DFT results

Mo$_{7}$W (P2/m), under biaxial strain of +1.6% in the (100) plane; PBE; lattice constant a: 2.705 Å; lattice constant b: 9.096 Å; lattice constant c: 5.331 Å; density: 11.00 g/cm³; mean distance to the nearest neighbour: 2.705 Å; shortest distance from Mo to its first shell of neighbours: 2.705 Å
IrNiRu$_{2}$Si$_{8}$ (R3m), pressurized to 20 GPa; PBE; change in volume: -9.569 %
SnC (Imm2); rev-vdW-DF2; volume: 17.9 Å³/atom
Hf$_{2}$N$_{3}$Ti$_{2}$ (R3m); LDA; formation energy: -2.07 eV/atom
In5AlSb2As4 (Pmm2); SevenNet-l3i5 (machine-learned potential) (remark: without LO-TO splitting); highest zone-center phonon: 330 cm-1
CdHgSe$_{2}$ (P-4m2); PBEsol0; calculated smallest direct gap: 0.900 eV
spinel In$_{2}$O$_{4}$Zn, -1% uniaxial deformation along [111]; PBE; volume: 13.2 Å³/atom
Cr$_{3}$LiNaO$_{7}$ (Pm); PBE+U; lattice constant a: 8.343 Å; lattice constant b: 3.870 Å; lattice constant c: 8.991 Å; β of the conventional cell: 102.1 °